With PBEsol, we obtain for Mg4Sc4ZnCu (space group Cmmm) (remark: doubtful: it relaxed to a cell whose proportions differ from the given one's by over 8%) a formation energy of -0.14 eV/atom.
With PBEsol, we obtain for ordered W0.5Mo0.5Si (space group P-6m2) a formation energy of -0.25 eV/atom.
Calculations on In2GaSb3 (space group P3m1) with LDA yield a formation energy of -0.08 eV/atom.
Calculations on DyAg3Ga2 (space group P6/mmm) with PBEsol (remark: doubtful) yield a formation energy of -0.27 eV/atom.
With LDA, we obtain for LaAu5 (space group P6/mmm) a formation energy of -0.46 eV/atom.
Calculations on BeCdSn2P4 (space group I-4) with LDA (remark: doubtful: it includes the strain energy of another functional's geometry) yield a formation energy of -0.13 eV/atom.
With LDA, we obtain for Ta5Pt (space group C2/m) (remark: doubtful: it includes the strain energy of another functional's geometry) a formation energy of -0.25 eV/atom.
Calculations on SrGa2P2 (space group P6_3/mmc) with MS2 (remark: doubtful: it includes the strain energy of another functional's geometry) yield a formation energy of -0.68 eV/atom.
Calculations on Hf4AsGeN2 (space group P-6m2) with WC (remark: doubtful: it includes the strain energy of another functional's geometry) yield a formation energy of -1.29 eV/atom.
With optB88-vdW, we obtain for ordered Ta0.75Nb0.25W (space group P4/mmm) (remark: doubtful: it includes the strain energy of another functional's geometry) a formation energy of -0.08 eV/atom.
Calculations on Ba2Sr2P2O (space group I4/mmm) with HSE06 yield a formation energy of -1.67 eV/atom.
Calculations on VSb4 (space group C2/c) with r²SCAN (remark: doubtful: it relaxed to a cell whose proportions differ from the given one's by over 8%) yield a formation energy of -0.04 eV/atom.
Calculations on Ba2BN2Br (space group R-3m) with PET-OMAD-S (machine-learned potential) yield a formation energy of -1.44 eV/atom.
Calculations on La2Al3Ge (space group Pmm2) with HSE06 yield a formation energy of -0.72 eV/atom.
Calculations on Mn2FeZn (space group F-43m) with PET-OMat-S (machine-learned potential) yield a formation energy of 0.13 eV/atom.
With PBEsol, we obtain for Sc2Ni2Si (space group Immm) a formation energy of -0.75 eV/atom.
With SevenNet-l3i5 (machine-learned potential), we obtain for Cd2OTe (space group I-42d) a formation energy of -0.66 eV/atom.
With BEEF-vdW, we obtain for Na2MgCl4 (space group Cmmm) a formation energy of -2.00 eV/atom.
With PBEsol, we obtain for ordered In0.5Al0.5As0.75P0.25 (space group R3m) a formation energy of -0.30 eV/atom.
Calculations on AgIn2Sn (space group P4mm) with r²SCAN yield a formation energy of 0.06 eV/atom.
Calculations on TaAu (space group Cmme) with PET-MAD-S 1.6 (machine-learned potential) (remark: doubtful: it relaxed to a cell whose proportions differ from the given one's by over 8%) yield a formation energy of -0.12 eV/atom.
With PET-OMat-S (machine-learned potential), we obtain for Ga3BNAs3 (space group Pmm2) a formation energy of -0.06 eV/atom.
Calculations on ordered GaP0.25As0.5Sb0.25 (space group R3m) with PBEsol yield a formation energy of -0.24 eV/atom.
With WC, we obtain for GaAl4Sb5 (space group I-4m2) (remark: doubtful: it includes the strain energy of another functional's geometry) a formation energy of -0.13 eV/atom.